compound & space group & case & functional & remark & result \\
\hline
hydroxylated anatase TiO₂(001) surface (4.7 terminal OH/nm²) & - & adsorbed product of the step O-Ti(OtBu)3* + H2O → O-Ti(OH)(OtBu)2* + tBuOH (earlier: Ti(OtBu)4 binds at O-H and loses OtBu as tBuOH), coverage 0.78 per nm² & r²SCAN on r²SCAN+rVV10 geometries & the real surface's full reconstruction is left out; the product may have lower forms & vacuum-level shift upon adsorption (vs. the adsorbate-free surface) -0.87 eV \\
CuAl & C2/m & F at a vacancy of Cu near Cu on Al's site, replacing one 4i Al atom whose nearest neighbor is Cu at 2.43 Å, cell with β = 125° & PBEsol + defect scattering theory & not checked against measurements; less reliable, as a host atom has left its site & direction-averaged residual resistivity per atomic percent in the dilute limit 19.1 μΩ cm per at.% \\
uncovered (111) face of aluminum & - & surface Al atom (bonded to 9 Al, and to Si of the adsorbate; level with the adsorbate-free surface's top heavy atom) beside the adsorbed product of the step SiH2Cl* → SiH2* + Cl* (earlier: SiH2Cl2 dissociates at its bond to Cl), coverage 0.91 per nm² & RPBE ΔSCF on r²SCAN+rVV10 geometries & its lab check passed, but had no case like this; the product may have lower forms & Al 2p3/2 core-level binding energy (CLBE, Fermi-level reference, aligned to one measured peak) 72.92 eV; XPS chemical shift of Al 2p3/2 from the substrate component 0.27 eV \\
a-InZnO (In:Zn = 2:1) & - & O atom (bonded to 3 In; 3.38 Å from the defect) at an O vacancy (charge 0; the missing O was bonded to 4 In; nearest metals In at 1.4 Å, In at 2.0 Å, In at 2.4 Å, In at 2.8 Å and Zn at 3.7 Å) & r²SCAN & not checked against measurements; a learned potential made the glass; with the core hole its sign may differ & initial-state oxygen 1s core-electron binding energy minus its mean value in the film without defects 0.32 eV; O 1s BE shift (initial state only, same atom, defective minus pristine) 0.15 eV \\
amorphous In-Zn oxide (In:Zn = 5:1) & - & In atom (bonded to 5 O at 2.07 to 2.22 Å), defect-free, quenched sample 4 & r²SCAN & such values missed their lab check, which had only other elements; a learned potential made the glass; the sign means little, as η is near 1 & ¹¹⁵In quadrupolar coupling constant C_Q 204 MHz; quadrupolar asymmetry parameter ηQ 0.96 \\
zinc-blende GaAs & F4̄3m & substitutional tantalum on the gallium site, charge +2, no free-carrier scattering, 1e20 defects/cm³ & PBEsol (partly with r²SCAN force constants) + T-matrix and Boltzmann transport & the same calculation in r2SCAN missed its lab check on dopants that give free carriers; from a small supercell, whose images affect the defect strongly & lattice thermal conductivity κL at room temperature in the mass-only approximation for defect scattering 23.2 W/m-K \\
polar Pca2₁ ZrO₂ containing Tb on 18.8% of cation sites together with compensating O-site vacancies on 4.69% of O sites & - & stress-free, one quasi-random Zr26Tb6O61 cell & r²SCAN & not checked against measurements; the polar phase is strongly distorted; a more distorted form of the stress-free polar phase is lower & cell length a 5.268 Å; b-axis lattice parameter 5.149 Å; cell length c 5.184 Å \\
gaseous NbCl5(PMe3) & - & name: pentachloro(trimethylphosphine)niobium & binary-encounter-Bethe (BEB) theory on G0W0 levels//ωB97X-D3(BJ) & not checked against measurements & maximum total EI cross section 35.7 Å²; electron energy at the ionization cross section maximum 68 eV \\
a free-standing (-111) film of 6 cation layers cut from monoclinic (P21/c) HfO2 & - & with 2 H2O taken up on each face, doped with 2 Al for Hf and 1 O vacancy per 44 Å² cell, dopants in the middle layers & r²SCAN on r²SCAN+rVV10 geometries & not checked against measurements; sensitive to the arrangement of H & doping-induced change in vacuum-level offset (absolute value) 0.04 eV \\
near-interface O interstitial in the o-Hf₀.₅Zr₀.₅O₂(100)/a-SiO₂ stack & - & 3.0 Å into the orthorhombic Hf0.5Zr0.5O2 from interface 2, bonded to 1 Hf + 2 Zr at charge +1, bonded to 1 Hf + 2 Zr at charge -2 & HSE06 & one site in one model; includes a wider rearrangement of the stack; the defect moves or rebonds away from this site; its depth differs with its charge; this method missed its lab check; includes rebonding & ΔQ (+1/0) 14.2 amu^½ Å \\
Si & Fd3̄m & Si-site Nb at a full 60° dislocation, Burgers vector 1/2⟨110⟩, line along ⟨110⟩, glide plane (111), core structure: glide set, with a 5/7 ring and its core atoms paired along the line, one defect per 15.4 Å of line & r²SCAN & this method missed its lab check; the clean dislocation would itself be charged & binding energy to the dislocation (positive = attractive) for a mid-gap Fermi level, charge state +1 at the core and 0 in the bulk 1.71 eV \\
O vacancy with added H near the interface of SiO₂ on the (001) surface of Si (model 3) & - & 0.3 Å into the Si from interface 1 & HISS & one site in one model; not checked against measurements & detachment energy of hydrogen as a free atom, with the charge state staying at 0 1.82 eV; Eb vs. free H atom (EF = EV of Si, positive if bound) 2.76 eV; Eb vs. free H atom (EF at Si midgap, positive if bound) 2.06 eV; Eb vs. free H atom (EF = EC of Si, positive if bound) 2.10 eV \\